Relaxed structures from a DFT study of a Ge vacancy near the interface of HfO2/SiO2 on Si0.75Ge0.25(001) strained to Si

They can include metastable forms and reference structures, such as a clean host or a free molecule. Learned potentials proposed many of the starting structures, and made any amorphous part.

A periodic cell (Ge21H4Hf33O130Si100, charge +2), relaxed in r2SCAN:
288
Lattice="10.8885 0 0 0 10.8885 0 1.0626 -0.3853 38.1647" pbc="T T T"
O 2.9 2.789 0.141
Si 4.076 3.916 0.223
O 8.296 8.212 0.199
Si 9.493 9.315 0.198
Si 2.002 7.083 0.273
Si 4.062 9.432 0.255
Si 1.59 1.867 0.377
Si 7.252 7.003 0.428
Si 7.55 1.865 0.468
Si 9.198 3.647 0.509
Ge 2.834 0.12 1.522
Si 0.252 8.147 1.499
Si 8.563 0.122 1.631
Si 5.725 2.835 1.601
Ge 5.592 8.249 1.632
Si 3.053 5.54 1.65
Ge 8.381 5.438 1.81
Ge 0.106 2.913 1.888
Si 4.306 1.435 2.898
Si 1.518 9.547 2.937
Ge 7.039 9.682 2.931
Si 6.968 4.11 3.147
Si 4.391 6.757 3.087
Si 9.889 6.848 3.058
Si 9.816 1.333 3.187
Ge 1.56 4.427 3.197
Si 3.154 8.387 4.149
Si 5.642 0.112 4.34
Ge 8.377 8.203 4.322
Ge 2.93 2.763 4.357
Si 8.42 2.761 4.439
Si 5.689 5.463 4.529
Si 0.276 10.837 4.479
Si 0.307 5.857 4.843
Si 7.026 1.392 5.725
Si 9.776 9.456 5.748
Si 1.604 1.366 5.786
Si 4.26 4.107 5.762
Si 9.793 4.158 5.817
Si 7.066 6.834 5.812
Si 4.348 9.582 5.762
Si 11.063 7.82 6.87
Si 2.938 -0.01 7.135
Ge 8.372 -0.044 7.127
Ge 2.841 5.464 7.091
Si 5.667 8.169 7.145
Si 0.21 2.707 7.156
Ge 5.602 2.68 7.152
Si 8.376 5.433 7.179
Ge 1.525 9.33 8.312
Si 9.741 1.321 8.499
Si 1.54 4.071 8.526
Ge 6.983 4.066 8.534
Si 4.286 6.779 8.469
Si 9.748 6.753 8.525
Si 7.011 9.501 8.541
Si 4.272 1.309 8.561
Si 11.043 10.741 9.784
Si 5.685 -0.017 9.915
Ge 8.357 2.642 9.941
Si 2.949 2.738 9.884
Si 5.604 5.414 9.911
Si 11.083 5.403 9.926
Ge 2.939 8.114 9.895
Si 8.376 8.138 9.895
Si 1.538 1.284 11.042
Si 6.978 6.778 11.231
Si 4.347 9.508 11.236
Si 4.295 4.066 11.337
Si 9.692 4.063 11.262
Si 1.555 6.756 11.292
Si 9.698 9.487 11.305
Si 6.989 1.295 11.377
Ge 2.946 0.049 12.484
Ge 11.041 2.556 12.49
Si 5.652 2.686 12.746
Ge 8.309 5.414 12.68
Si 2.959 5.483 12.683
Ge 5.667 8.132 12.709
Si 11.088 8.126 12.652
Si 8.331 -0.085 12.762
Ge 1.543 3.994 13.825
Si 1.628 9.541 13.849
Si 4.271 1.284 14.047
Si 9.75 1.253 14.039
Si 9.732 6.796 14.045
Si 6.964 4.048 14.154
Si 4.221 6.861 14.16
Ge 7.023 9.462 14.307
Si 2.622 2.458 15.218
Si 10.906 5.139 15.194
Si 0.528 0.117 15.287
Si 8.692 2.897 15.317
Si 3.241 8.728 15.341
Si 5.819 5.711 15.449
Si 5.051 10.373 15.368
Si 8.254 7.779 15.618
O 1.55 1.323 15.694
O 9.803 4.036 15.747
O 7.06 6.698 15.835
H 0.81 5.745 16.282
O 3.032 3.273 16.547
O 8.171 2.124 16.647
O 11.176 10.19 16.681
H 5.31 -0.077 16.768
O 2.465 8.619 16.8
O 5.089 5.395 16.86
O 8.895 8.028 17.098
Si 1.265 9.323 17.681
O 6.477 3.534 17.955
Si 7.844 2.681 18.149
Si 2.576 3.338 18.111
O 10.026 5.865 18.116
O 1.056 3.943 18.209
Si 5.311 4.615 18.265
Si 9.779 7.449 18.358
O 11.214 8.197 18.351
O 9.219 3.43 18.61
O 2.662 1.852 18.704
O 3.824 4.167 18.762
Si 10.491 4.453 18.801
O 1.945 10.233 18.821
O 7.401 1.494 19.119
O 5.952 5.524 19.432
Si 2.051 0.726 19.683
O 9 7.701 19.774
O 11.44 1.247 20.038
O 6.643 10.057 20.133
Si 7.507 0.531 20.411
O 10.707 4.71 20.363
O 9.109 0.253 20.562
O 2.919 0.55 21.022
Si 6.382 5.166 20.962
Si 10.368 1.015 21.206
O 7.826 4.507 21.222
Si 9.192 7.973 21.375
Hf 5.984 8.791 21.481
O 5.275 4.139 21.588
O 6.377 6.645 21.648
O 10.37 8.934 21.709
O 7.066 1.195 21.804
O 3.245 5.74 21.82
O 10.016 2.403 22.042
Hf 9.707 4.447 21.992
O 4.132 8.216 22.024
O 9.313 6.563 22.227
O 7.854 8.558 22.198
O 2.848 3.123 22.318
O 1.538 7.676 22.308
Si 3.882 4.349 22.352
O 11.009 0.259 22.49
Si 3.004 7.169 22.525
O 5.374 10.27 22.738
Hf 3.14 1.02 22.943
O 11.282 4.798 23.298
Hf 0.68 9.216 23.273
O 2.568 9.942 23.442
Hf 7.571 6.628 23.486
Hf 6.567 0.839 23.699
O 4.891 1.946 23.743
O 1.577 1.798 23.88
O 3.831 4.584 24.009
O 6.46 5.001 23.979
Hf 10.422 1.525 24.112
O 8.85 4.85 24.099
O 8.396 1.974 24.162
O 3.337 7.196 24.201
O 5.869 7.609 24.181
Hf 1.835 3.814 24.329
Hf 4.422 9.185 24.289
O 11.448 7.817 24.814
Hf 10.418 6.019 24.889
O 8.716 7.439 24.941
O 10.628 10.595 24.897
Hf 5.027 5.916 25.141
O 6.204 10.138 25.055
O 3.699 0.326 25.216
Hf 7.492 3.597 25.174
O 10.988 3.058 25.415
O 1.367 5.468 25.621
O 6.569 1.663 25.706
Hf 4.528 2.193 25.878
O 2.701 3 26.058
O 5.575 4.005 26.093
Hf 2.14 7.307 26.166
O 3.7 8.761 26.188
O 6.682 6.27 26.485
O 3.745 6.015 26.667
O 8.593 9.76 26.679
O 9.776 5.986 26.765
Hf 6.812 -0.252 26.917
Hf 8.287 7.578 26.938
Hf 10.511 10.415 26.949
O 1.444 0.77 27.024
O 1.268 9.112 27.028
O 7.98 3.749 27.07
Hf 3.009 10.466 27.061
O 9.913 1.447 27.203
Hf 0.924 2.709 27.311
O 4.671 0.89 27.517
O 6.487 8.813 27.728
Hf 6.493 4.912 28.051
O 1.916 6.886 28.227
O 9.964 7.936 28.177
O 7.247 1.125 28.358
O 10.376 3.905 28.368
Hf 8.859 2.49 28.539
O 2.227 3.781 28.485
O 4.888 3.663 28.625
Hf 3.364 5.466 28.647
O 8.013 6.163 28.707
Hf 9.946 5.853 28.902
O 5.206 6.388 29.011
O 2.765 9.7 29.024
O 10.608 10.325 29.043
Hf 0.826 8.509 29.132
Hf 5.578 1.869 29.365
O 0.916 1.859 29.532
O 7.28 3.463 29.572
Hf 5.753 8.326 29.554
O 5.381 10.473 29.83
O 3.714 1.495 30.084
O 11.047 6.946 30.287
O 9.258 1.873 30.443
Hf 2.348 2.967 30.363
O 2.89 5.119 30.545
O 7.366 8.2 30.545
Hf 10.885 0.487 30.748
Hf 3.574 10.349 30.685
O 9.522 4.66 30.907
O 0.939 9.364 31.049
O 4.393 8.464 31.072
O 5.843 2.494 31.415
Hf 7.914 3.239 31.55
O 1.931 0.857 31.807
O 1.05 3.694 31.819
Si 10.569 4.507 32.116
Si 7.7 8.412 32.109
O 3.498 3.389 32.241
O 7.082 4.922 32.277
Hf 11.154 7.869 32.282
O 2.384 7.216 32.437
O 9.164 7.861 32.389
O 9.874 0.087 32.454
O 7.445 9.959 32.488
Hf 2.502 5.188 32.605
Si 4.823 2.604 32.683
O 7.807 1.719 32.822
O 11.222 5.818 32.788
O 6.5 7.593 32.941
O 3.215 9.843 32.896
Si 8.4 0.25 33.085
O 4.249 1.139 33.109
O 4.723 5.945 33.126
Hf 4.052 7.954 33.116
Si 2.743 0.478 33.184
O 9.763 3.591 33.232
Si 6.371 5.943 33.27
O 5.431 3.331 34.023
O 11.208 8.705 34.103
O 1.942 0.781 34.532
O 2.417 5.181 34.588
O 8.255 0.071 34.721
O 7.174 5.852 34.706
Si 9.98 3.447 34.875
O 3.414 7.604 35
O 11.501 2.899 35.25
O 8.793 2.527 35.45
O 9.645 4.92 35.447
Si 5.113 2.818 35.539
O 9.261 7.476 35.458
Si 10.77 8.13 35.523
Si 1.951 1.99 35.614
O 3.488 2.562 35.558
Si 8.494 6.06 35.629
Si 2.436 6.438 35.589
Si 7.809 1.258 35.709
O 6.198 1.596 35.721
O 11.827 6.977 35.941
O 5.449 3.831 36.798
O 10.827 9.221 36.782
O 1.822 1.371 37.129
O 2.861 5.857 37.074
O 8.15 0.794 37.227
O 7.917 5.966 37.168
H 5.799 9.622 37.231
H 10.818 3.726 37.39
O 4.014 7.945 37.981

A periodic cell (Ge21H4Hf33O130Si100, charge +2), relaxed in r2SCAN:
288
Lattice="10.8885 0 0 0 10.8885 0 1.0626 -0.3853 38.1647" pbc="T T T"
O 2.887 2.775 0.146
Si 4.09 3.876 0.219
O 8.357 8.145 0.19
Si 9.522 9.279 0.194
Si 1.628 1.771 0.339
Si 2.07 7.077 0.282
Si 4.176 9.408 0.327
Si 7.252 6.985 0.415
Si 7.542 1.803 0.489
Si 9.201 3.57 0.515
Ge 2.872 0.067 1.546
Si 0.304 8.155 1.492
Si 8.567 0.055 1.649
Si 5.722 2.789 1.613
Si 3.111 5.52 1.65
Ge 5.683 8.195 1.72
Ge 0.108 2.761 1.832
Ge 8.351 5.396 1.759
Si 4.342 1.381 2.925
Ge 1.613 4.244 3.023
Si 9.872 6.805 2.962
Si 1.561 9.536 2.965
Si 6.95 4.097 3.142
Si 4.373 6.801 3.126
Ge 7.147 9.62 3.061
Si 9.789 1.278 3.213
Si 5.655 0.048 4.382
Ge 2.983 2.748 4.358
Si 8.37 2.716 4.443
Si 2.933 8.214 4.376
Si 0.224 5.548 4.488
Si 5.692 5.484 4.528
Ge 8.586 8.168 4.495
Si 0.314 10.829 4.5
Si 1.619 1.393 5.783
Si 7.012 1.353 5.755
Si 4.287 4.116 5.772
Si 9.76 4.093 5.784
Si 7.076 6.85 5.834
Si 1.589 6.905 5.783
Si 4.307 9.555 5.754
Si 10.033 9.474 6.013
Si 2.897 -0.025 7.124
Ge 8.406 -0.034 7.165
Si 0.211 2.717 7.155
Ge 5.592 2.677 7.157
Si 8.405 5.45 7.154
Ge 2.894 5.49 7.179
Si 5.657 8.191 7.161
Ge 1.226 9.411 8.159
Si 9.707 1.394 8.534
Si 1.545 4.077 8.533
Si 4.297 6.831 8.534
Si 4.237 1.309 8.568
Ge 6.956 4.107 8.555
Si 6.995 9.526 8.555
Si 9.592 6.66 8.739
Si 10.972 -0.078 9.818
Ge 2.78 8.177 9.791
Si 5.648 0.004 9.919
Si 2.927 2.754 9.886
Si 5.591 5.465 9.95
Ge 8.312 2.693 9.962
Si 11.13 5.418 9.955
Si 8.319 8.18 9.968
Si 1.518 1.316 11.05
Si 4.255 9.538 11.193
Si 4.274 4.085 11.348
Si 9.645 4.119 11.271
Si 1.536 6.814 11.317
Si 6.931 6.791 11.315
Si 9.669 9.529 11.35
Si 6.95 1.32 11.39
Ge 2.906 0.088 12.489
Ge 11.022 2.601 12.491
Si 2.949 5.522 12.685
Ge 8.302 5.46 12.725
Ge 5.58 8.177 12.704
Si 11.059 8.16 12.681
Si 8.288 -0.048 12.784
Si 5.626 2.715 12.761
Ge 1.523 4.031 13.819
Si 1.617 9.569 13.862
Si 9.727 1.29 14.035
Si 4.246 1.303 14.055
Si 9.723 6.832 14.089
Si 6.943 4.071 14.174
Si 4.191 6.886 14.187
Ge 6.976 9.494 14.319
Si 2.6 2.489 15.219
Si 10.9 5.169 15.217
Si 0.509 0.149 15.29
Si 8.677 2.927 15.33
Si 3.219 8.751 15.361
Si 5.017 10.402 15.394
Si 5.796 5.735 15.459
Si 8.22 7.814 15.632
O 1.525 1.359 15.696
O 9.795 4.061 15.754
O 7.035 6.723 15.845
H 0.827 5.744 16.304
O 3.01 3.308 16.544
O 8.162 2.143 16.655
O 11.15 10.223 16.682
H 5.276 -0.036 16.79
O 2.427 8.636 16.809
O 5.067 5.416 16.868
O 8.857 8.062 17.113
Si 1.233 9.352 17.688
O 6.457 3.549 17.951
Si 2.558 3.363 18.113
O 10.007 5.892 18.112
Si 7.828 2.702 18.156
O 1.038 3.967 18.209
Si 5.295 4.633 18.271
Si 9.749 7.474 18.365
O 11.179 8.231 18.357
O 9.2 3.459 18.611
O 2.647 1.872 18.694
O 3.808 4.186 18.766
Si 10.473 4.481 18.804
O 1.925 10.259 18.82
O 7.387 1.515 19.125
O 5.944 5.539 19.434
Si 2.042 0.751 19.683
O 8.973 7.714 19.782
O 11.434 1.277 20.041
O 6.641 10.068 20.131
Si 7.504 0.543 20.411
O 10.695 4.738 20.363
O 9.106 0.269 20.552
O 2.917 0.567 21.015
Si 6.38 5.179 20.964
Si 10.361 1.031 21.206
O 7.823 4.516 21.216
Si 9.182 7.986 21.382
Hf 5.981 8.802 21.481
O 5.273 4.15 21.585
O 6.379 6.658 21.648
O 10.366 8.943 21.703
O 7.066 1.202 21.806
O 3.242 5.748 21.815
O 10.01 2.417 22.043
Hf 9.701 4.459 21.997
O 4.131 8.222 22.018
O 9.306 6.576 22.23
O 7.849 8.575 22.208
O 2.847 3.131 22.314
Si 3.879 4.358 22.349
O 1.536 7.686 22.3
O 11 0.269 22.486
Si 3.001 7.177 22.521
O 5.366 10.281 22.735
Hf 3.142 1.027 22.94
O 11.282 4.808 23.295
Hf 0.677 9.223 23.269
O 2.565 9.951 23.433
Hf 7.568 6.639 23.492
Hf 6.566 0.844 23.7
O 4.891 1.954 23.742
O 1.576 1.803 23.874
O 3.828 4.594 24.005
O 6.459 5.008 23.973
Hf 10.421 1.531 24.114
O 8.849 4.858 24.096
O 8.396 1.979 24.161
O 3.335 7.204 24.196
O 5.865 7.616 24.183
Hf 1.834 3.819 24.326
Hf 4.418 9.193 24.287
O 11.449 7.822 24.809
Hf 10.419 6.025 24.889
O 8.719 7.446 24.942
O 10.63 10.597 24.891
O 6.206 10.141 25.05
Hf 5.026 5.92 25.139
O 3.701 0.328 25.208
Hf 7.49 3.602 25.17
O 10.99 3.065 25.411
O 1.368 5.473 25.618
O 6.569 1.667 25.703
Hf 4.529 2.195 25.877
O 2.702 3.004 26.052
O 5.574 4.007 26.085
Hf 2.141 7.31 26.163
O 3.702 8.764 26.185
O 6.688 6.268 26.478
O 3.746 6.018 26.664
O 8.595 9.763 26.677
O 9.779 5.987 26.764
Hf 6.811 -0.254 26.914
Hf 8.289 7.581 26.939
Hf 10.513 10.417 26.944
O 1.446 0.772 27.015
O 1.268 9.113 27.023
O 7.983 3.749 27.064
Hf 3.01 10.468 27.058
O 9.917 1.449 27.192
Hf 0.928 2.712 27.31
O 4.676 0.887 27.51
O 6.492 8.807 27.718
Hf 6.498 4.912 28.048
O 1.921 6.888 28.225
O 9.964 7.935 28.178
O 7.254 1.125 28.349
O 10.379 3.907 28.364
Hf 8.864 2.489 28.532
O 2.233 3.781 28.481
O 4.895 3.66 28.616
Hf 3.366 5.467 28.646
O 8.015 6.163 28.707
Hf 9.948 5.851 28.903
O 5.212 6.384 29.006
O 2.764 9.703 29.018
O 10.612 10.326 29.034
Hf 0.826 8.507 29.129
Hf 5.587 1.871 29.357
O 0.918 1.862 29.521
Hf 5.765 8.321 29.548
O 7.289 3.463 29.565
O 5.392 10.468 29.813
O 3.723 1.496 30.071
O 11.054 6.939 30.282
O 9.262 1.868 30.434
Hf 2.354 2.963 30.36
O 2.895 5.112 30.542
O 7.38 8.204 30.537
Hf 10.892 0.485 30.74
Hf 3.588 10.348 30.672
O 9.534 4.649 30.916
O 0.934 9.359 31.043
O 4.401 8.461 31.057
O 5.856 2.483 31.405
Hf 7.924 3.233 31.545
O 1.943 0.854 31.781
O 1.061 3.684 31.826
Si 10.58 4.498 32.126
Si 7.711 8.41 32.102
O 3.512 3.384 32.235
O 7.08 4.917 32.253
Hf 11.163 7.863 32.282
O 9.886 0.086 32.446
O 2.395 7.21 32.429
O 9.172 7.855 32.383
O 7.457 9.957 32.483
Hf 2.515 5.182 32.609
Si 4.835 2.594 32.674
O 7.821 1.716 32.821
O 11.235 5.812 32.789
O 6.506 7.59 32.926
O 3.218 9.837 32.873
Si 8.414 0.247 33.083
O 4.259 1.127 33.087
O 4.73 5.941 33.116
Hf 4.062 7.952 33.106
Si 2.751 0.473 33.159
O 9.776 3.587 33.248
Si 6.379 5.938 33.252
O 5.448 3.313 34.014
O 11.22 8.701 34.098
O 1.938 0.78 34.494
O 2.439 5.186 34.59
O 8.277 0.057 34.717
O 7.192 5.84 34.678
Si 9.992 3.436 34.891
O 3.427 7.616 34.989
O 11.518 2.891 35.261
O 9.275 7.464 35.44
O 3.504 2.541 35.54
O 8.814 2.503 35.464
Si 5.13 2.792 35.53
O 9.646 4.905 35.469
Si 10.781 8.123 35.519
Si 1.968 1.968 35.597
Si 8.497 6.056 35.621
Si 2.457 6.447 35.588
Si 7.826 1.234 35.715
O 6.214 1.57 35.708
O 11.843 6.974 35.934
O 5.465 3.794 36.795
O 10.832 9.212 36.778
O 1.867 1.294 37.087
O 2.899 5.883 37.07
O 7.882 5.992 37.143
O 8.149 0.758 37.233
H 5.919 9.589 37.303
H 10.809 3.643 37.39
O 4.155 7.894 38.033

A periodic cell (Ge21H4Hf33O130Si100, charge +3, net moment 1 μB), relaxed in r2SCAN:
288
Lattice="10.8885 0 0 0 10.8885 0 1.0626 -0.3853 38.1647" pbc="T T T"
O 2.886 2.789 0.17
Si 4.093 3.887 0.208
O 8.368 8.149 0.207
Si 9.528 9.288 0.179
Si 1.628 1.782 0.329
Si 2.071 7.083 0.264
Si 4.177 9.417 0.307
Si 7.258 6.992 0.398
Si 7.547 1.81 0.468
Si 9.203 3.579 0.492
Si 0.311 8.166 1.485
Ge 2.879 0.076 1.553
Si 8.575 0.066 1.644
Si 5.731 2.801 1.603
Si 3.114 5.535 1.645
Ge 5.688 8.206 1.717
Ge 0.101 2.771 1.84
Ge 8.355 5.396 1.763
Si 4.354 1.394 2.914
Si 9.874 6.818 2.942
Ge 1.618 4.257 3.01
Si 1.561 9.547 2.963
Ge 7.154 9.627 3.049
Si 6.954 4.1 3.144
Si 4.377 6.811 3.123
Si 9.792 1.281 3.22
Si 5.662 0.056 4.382
Si 8.372 2.719 4.45
Ge 2.988 2.761 4.356
Si 2.951 8.24 4.367
Si 0.199 5.548 4.486
Si 5.696 5.491 4.527
Ge 8.59 8.169 4.499
Si 0.321 10.835 4.508
Si 1.628 6.881 5.737
Si 1.629 1.408 5.778
Si 7.021 1.351 5.763
Si 4.298 4.118 5.777
Si 9.743 4.103 5.796
Si 7.084 6.846 5.833
Si 4.317 9.574 5.758
Si 10.043 9.467 6.01
Si 2.914 0.003 7.138
Ge 8.415 -0.042 7.168
Si 0.216 2.728 7.16
Ge 5.605 2.68 7.163
Ge 2.897 5.486 7.186
Si 8.408 5.468 7.191
Si 5.667 8.199 7.163
Ge 1.263 9.428 8.152
Si 9.712 1.398 8.531
Si 1.526 4.096 8.55
Ge 6.969 4.116 8.545
Si 4.309 6.832 8.529
Si 4.242 1.33 8.573
Si 9.684 6.785 8.62
Si 7 9.527 8.568
Si 10.982 -0.083 9.822
Ge 2.783 8.174 9.793
Si 5.647 0.008 9.925
Si 2.919 2.766 9.897
Si 11.071 5.44 9.941
Ge 8.313 2.689 9.973
Si 5.594 5.459 9.957
Si 8.328 8.157 9.952
Si 1.517 1.313 11.052
Si 4.253 9.529 11.183
Si 9.659 4.111 11.271
Si 1.519 6.805 11.295
Si 6.942 6.804 11.295
Si 9.657 9.521 11.334
Si 6.95 1.32 11.396
Si 4.271 4.09 11.353
Ge 2.899 0.073 12.518
Ge 11.016 2.588 12.525
Ge 8.293 5.448 12.737
Si 2.933 5.527 12.682
Ge 5.582 8.167 12.722
Si 11.052 8.158 12.672
Si 8.289 -0.058 12.783
Si 5.62 2.715 12.768
Ge 1.511 4.044 13.826
Si 1.598 9.557 13.87
Si 9.718 1.276 14.046
Si 4.24 1.305 14.061
Si 9.717 6.827 14.078
Si 6.937 4.068 14.179
Si 4.172 6.89 14.183
Ge 6.966 9.496 14.316
Si 2.584 2.496 15.242
Si 10.894 5.175 15.247
Si 0.496 0.141 15.323
Si 8.671 2.92 15.356
Si 3.203 8.751 15.383
Si 5.013 10.411 15.414
Si 5.784 5.734 15.479
O 1.508 1.362 15.692
Si 8.221 7.809 15.65
O 9.79 4.058 15.753
O 7.027 6.725 15.83
H 0.814 5.761 16.331
O 3 3.309 16.559
O 8.153 2.136 16.669
O 11.152 10.211 16.705
H 5.286 -0.036 16.808
O 2.42 8.626 16.825
O 5.055 5.424 16.882
O 8.86 8.053 17.12
Si 1.232 9.34 17.721
O 6.449 3.555 17.938
Si 2.548 3.36 18.136
O 9.999 5.883 18.11
Si 7.814 2.702 18.175
O 1.028 3.963 18.212
Si 5.289 4.633 18.288
Si 9.743 7.462 18.387
O 11.175 8.216 18.371
O 9.192 3.455 18.612
O 2.639 1.865 18.697
O 3.801 4.185 18.775
Si 10.464 4.476 18.821
O 1.93 10.253 18.835
O 7.36 1.517 19.135
O 5.945 5.539 19.44
Si 2.041 0.748 19.703
O 8.959 7.706 19.789
O 11.431 1.27 20.045
O 6.634 10.063 20.133
Si 7.494 0.538 20.419
O 10.691 4.742 20.371
O 9.1 0.275 20.536
O 2.921 0.566 21.025
Si 6.38 5.181 20.975
Si 10.351 1.03 21.209
O 7.822 4.512 21.21
Si 9.176 7.987 21.392
Hf 5.975 8.805 21.495
O 5.27 4.151 21.586
O 6.382 6.661 21.651
O 10.369 8.941 21.688
O 7.065 1.196 21.815
O 3.238 5.745 21.815
O 10.003 2.418 22.04
Hf 9.693 4.457 22.013
O 4.124 8.219 22.007
O 9.3 6.576 22.235
O 7.849 8.582 22.216
O 2.848 3.127 22.317
O 1.531 7.683 22.299
Si 3.877 4.357 22.354
O 10.981 0.264 22.489
Si 2.997 7.176 22.52
O 5.353 10.286 22.742
Hf 3.144 1.026 22.957
O 11.28 4.808 23.296
Hf 0.672 9.22 23.268
O 2.557 9.948 23.435
Hf 7.565 6.646 23.502
Hf 6.563 0.843 23.712
O 4.891 1.96 23.751
O 1.568 1.801 23.873
O 3.824 4.595 24.007
O 6.456 5.012 23.972
Hf 10.415 1.527 24.121
O 8.846 4.857 24.096
O 8.391 1.981 24.163
O 3.332 7.206 24.195
O 5.86 7.622 24.179
Hf 1.83 3.818 24.328
Hf 4.41 9.194 24.294
O 11.446 7.819 24.808
Hf 10.417 6.024 24.894
O 8.72 7.448 24.947
O 10.626 10.594 24.893
Hf 5.022 5.922 25.139
O 6.2 10.141 25.055
O 3.694 0.33 25.206
Hf 7.485 3.603 25.172
O 10.986 3.067 25.412
O 1.367 5.471 25.62
O 6.568 1.666 25.711
Hf 4.528 2.199 25.885
O 2.698 3.002 26.053
O 5.571 4.01 26.084
Hf 2.136 7.31 26.164
O 3.698 8.765 26.189
O 6.686 6.267 26.476
O 3.743 6.02 26.665
O 8.589 9.763 26.68
O 9.777 5.985 26.767
Hf 6.806 -0.257 26.92
Hf 8.285 7.582 26.943
Hf 10.507 10.416 26.945
O 1.44 0.772 27.017
O 1.262 9.112 27.023
O 7.979 3.749 27.065
Hf 3.003 10.469 27.059
O 9.911 1.449 27.19
Hf 0.922 2.712 27.31
O 4.67 0.884 27.512
O 6.49 8.8 27.719
Hf 6.493 4.912 28.047
O 1.914 6.886 28.225
O 9.961 7.934 28.18
O 7.25 1.122 28.354
O 10.374 3.904 28.368
Hf 8.859 2.487 28.531
O 2.229 3.779 28.482
O 4.891 3.654 28.611
Hf 3.36 5.467 28.643
O 8.01 6.162 28.708
Hf 9.943 5.85 28.902
O 5.207 6.38 29.007
O 2.758 9.701 29.016
O 10.607 10.325 29.036
Hf 0.823 8.507 29.127
Hf 5.582 1.869 29.356
O 0.914 1.86 29.524
Hf 5.763 8.316 29.547
O 7.283 3.461 29.565
O 5.385 10.46 29.81
O 3.721 1.492 30.076
O 11.048 6.94 30.285
O 9.256 1.867 30.438
Hf 2.35 2.96 30.359
O 2.891 5.113 30.543
O 7.379 8.202 30.537
Hf 10.887 0.484 30.739
Hf 3.582 10.343 30.668
O 9.528 4.647 30.919
O 0.935 9.359 31.042
O 4.396 8.456 31.058
O 5.855 2.477 31.407
Hf 7.92 3.23 31.541
O 1.94 0.854 31.786
O 1.058 3.684 31.826
Si 10.578 4.497 32.125
Si 7.708 8.412 32.101
O 3.509 3.383 32.236
O 7.079 4.915 32.254
Hf 11.159 7.86 32.271
O 9.883 0.084 32.448
O 2.391 7.21 32.431
O 9.168 7.859 32.392
O 7.45 9.96 32.481
Hf 2.512 5.183 32.601
Si 4.832 2.593 32.67
O 7.819 1.721 32.833
O 11.23 5.811 32.791
O 6.502 7.59 32.926
O 3.221 9.837 32.876
Si 8.41 0.247 33.078
O 4.256 1.132 33.103
O 4.726 5.94 33.117
Hf 4.061 7.952 33.098
Si 2.75 0.472 33.159
Si 6.375 5.939 33.247
O 9.777 3.585 33.251
O 5.446 3.317 34.012
O 11.227 8.699 34.095
O 1.941 0.779 34.501
O 2.432 5.183 34.589
O 8.274 0.053 34.716
O 7.191 5.841 34.676
Si 9.993 3.436 34.888
O 3.428 7.617 34.993
O 11.518 2.895 35.269
O 9.279 7.465 35.447
O 8.824 2.499 35.479
Si 5.13 2.796 35.521
O 9.644 4.902 35.475
Si 10.786 8.122 35.509
Si 1.968 1.973 35.59
O 3.505 2.544 35.556
Si 8.499 6.057 35.608
Si 2.456 6.448 35.577
Si 7.825 1.234 35.705
O 6.215 1.578 35.716
O 11.847 6.98 35.95
O 5.463 3.801 36.792
O 10.831 9.22 36.77
O 1.862 1.304 37.091
O 2.903 5.88 37.065
O 7.884 5.997 37.138
O 8.144 0.75 37.23
H 5.92 9.601 37.286
H 10.833 3.671 37.385
O 4.154 7.906 38.029
